Simulation summary

crystal	space group	system	method	calculated energy gap [eV]
TiMo	#74	-	PBEsol	0.00
Pb3SnO6	#148	at 3 GPa	TASK	1.62
ZrAlSe	P4/nmm	-	MVS	0.00
WTaGe2Si2	#38	-	HSEsol	0.00